Simulation summary

Calculations on a sheet of NbWReS6 (space group Cm) (2 layers) with DFT-LDA yield a theoretical smallest direct gap of 1.297 eV. With GGA-PBEsol, we obtain for N substituting for C (N_C) (site 2 of 4) in Nb2Ta5C7 (space group No. 12) (14.3% N substitution) a density of states within about 0.4 eV of the Fermi level of 0.334 states/eV per atom. With SevenNet-l3i5 (machine-learned potential), we obtain for AlCr2As (space group No. 4) a formation energy of -0.08 eV per atom. Calculations on Al2Ru4NbTi (space group No. 123) with WC yield a density of states within about 0.4 eV of the Fermi level of 0.632 states/eV per atom. Calculations on a neutral O-site vacancy (V_O) (next to 1 Cd, 1 Mg and 2 Sn) in SnCdMg2O4 (space group No. 6) (pure-element reservoirs, 32-atom supercell) with DFT-LDA (remark: doubtful: it includes the strain energy of another functional's geometry) yield a formation energy of 3.70 eV. Calculations on the (010) Al3Ga surface (space group No. 12) (d_slab = 14.6 Å) with rev-vdW-DF2 yield a density of states within about 0.2 eV of the Fermi level of 0.403 states/eV per atom. With DFT-LDA, we obtain for Si6C4SnGe (space group No. 1) a density of states within about 0.4 eV of the Fermi level of 0.187 states/eV per atom. Calculations on a neutral Sb vacancy in AlSb (space group Cmc21) (under +0.5% of biaxial strain in the (11-20) plane, 32-atom cell) with GGA-PBEsol yield a mean outward shift of the defect site's first shell of neighbours of -0.233 Å and a largest shift of a host atom of 0.986 Å. With PET-MAD-S 1.6 (machine-learned potential), we obtain for Si3GeSn2 (space group No. 44) a bulk modulus of 64 GPa. Calculations on C substituting for N (site 5 of 8) in GaAlN2 (space group P3m1) (4.17% C) with r2SCAN meta-GGA yield a lattice constant a of 3.147 Å, a lattice constant c of 20.45 Å, a mean distance from the doped site to its 4 nearest neighbours of 1.949 Å and a change in volume per atom of 0.458 %. With SevenNet-0+D3(BJ) (machine-learned potential), we obtain for a sheet of Sb2SeTe2 (space group No. 166) (1-layer-thick film) a cleavage energy of 0.47 J/m². Calculations on a sheet of Mo4S6TeSe with GGA-PBEsol yield an energy of mixing from Mo2S3Se and Mo2S3Te as such sheets of -1.160 meV/atom. Calculations on Hf2S2TeSe (space group No. 6) with PBE+D3(BJ) yield a volume of 24.7 Å³ per atom. In experiments on GaSb (F-43m), the electron affinity is 4.03 eV. Calculations on the (11-20) surface of wurtzite GaSb (space group P63mc) (4.4 Å film) with GGA-PBE yield an electron affinity of 3.76 eV. With DFT-LDA, we obtain for a neutral As-on-Mo antisite defect (As_Mo) in MoWP3As (space group No. 8) (periodic cell with 36 atoms) a density of states within about 0.4 eV of the Fermi level of 0.210 states/eV per atom. Calculations on the (100) NiAgSrAs2 surface (space group No. 119) (d_slab = 4.3 Å) with r2SCAN meta-GGA (remark: doubtful: it includes the strain energy of another functional's geometry) yield a surface energy of 0.69 J/m².